Simulation summary

| compound | symmetry | theory | B0 [GPa] |
|---|---|---|---|
| ZnGeAs₂ | P4̄m2 | vdW-DF | 49 |